Calculated properties

We ran HSE06 with spin–orbit coupling on mobile holes (h⁺) in TiSn₂O₆ in P4₂/mnm, No. 136 and found that its S (600 K, doping 1e+18 cm⁻³) is 639 uV/K, its S (600 K, doping 1e+19 cm⁻³) is 441 uV/K, its S (600 K, doping 1e+20 cm⁻³) is 248 uV/K and its S (600 K, doping 1e+21 cm⁻³) is 88 uV/K.

We ran HSE06 with spin–orbit coupling on open-framework Si (Si24) in Cmcm, No. 63 and found that its conductivity-to-relaxation-time ratio (undoped, a direction, 600 K) is 0.00091 ×10¹⁸ per Ω m s, its conductivity-to-relaxation-time ratio (undoped, a direction, 900 K) is 0.044 ×10¹⁸ per Ω m s, its σb/τ (undoped, 600 K) is 0.00020 ×10¹⁸ per Ω m s, its σb/τ (undoped, 900 K) is 0.0095 ×10¹⁸ per Ω m s, its intrinsic σ/τ along c at 600 K is 6.1e-05 ×10¹⁸ per Ω m s and its intrinsic σ/τ along c at 900 K is 0.0033 ×10¹⁸ per Ω m s.

When YAlTeO6 in P-31c is calculated with r2SCAN meta-GGA, the rms thermal displacement of Y atoms parallel to c at 298 K is 0.059 angstrom, the u_rms of Y perpendicular to c at 298 K is 0.071 angstrom, the rms thermal displacement of Al atoms parallel to c at 298 K is 0.072 angstrom, the u_rms of Al perpendicular to c at 298 K is 0.059 angstrom, the rms thermal displacement of Te atoms parallel to c at 298 K is 0.058 angstrom and the u_rms of Te perpendicular to c at 298 K is 0.050 angstrom.

When Zr₂(AsO₄)₂(SO₄) in Cc, No. 9 is calculated with r2SCAN meta-GGA, the index of refraction (polarization at polar angle 16° from z, azimuth 0° from x) is 1.669, the nb is 1.700 and the index of refraction (polarization at polar angle 74° from z, azimuth 180° from x) is 1.701.

We ran r2SCAN meta-GGA on B2 TaW and found that its EPC constant λ is 0.46, its Σλ_ν/λ for the three lowest phonon branches (ν = 1–3) is 65 %, its superconducting critical temperature Tc is 0.60 K, its superconducting Tc from anisotropic theory is 0.76 K, its superconducting transition temperature from the McMillan formula is 0.73 K and its superconducting transition temperature from the Allen–Dynes formula is 0.74 K.

We ran r2SCAN meta-GGA on Ba₃HfSn₂O₉ in P3̄m1, No. 164 and found that its enthalpy of formation is -2.87 eV atom⁻¹.

When Sr₂CuFeO₃S in P4/nmm, No. 129 is calculated with r2SCAN meta-GGA, the square root of the per-axis mean-square displacement (MSD) of Sr at 0 K is 0.039 angstrom, the square root of the per-axis mean-square displacement (MSD) of Cu at 0 K is 0.056 angstrom, the square root of the per-axis mean-square displacement (MSD) of Fe at 0 K is 0.038 angstrom, the square root of the per-axis mean-square displacement (MSD) of O at 0 K is 0.060 angstrom and the square root of the per-axis mean-square displacement (MSD) of S at 0 K is 0.051 angstrom.

When PtAu₂F₈ in P1̄, No. 2 (at 300 K) is calculated with r²SCAN+rVV10, the lattice thermal conductivity along the a axis within a single 100 nm grain is 1.8 W/m-K, the lattice thermal conductivity along the b axis within a single 100 nm grain is 1.6 W/m-K and the c-axis lattice thermal conductivity of a single 100 nm grain is 1.6 W/m-K.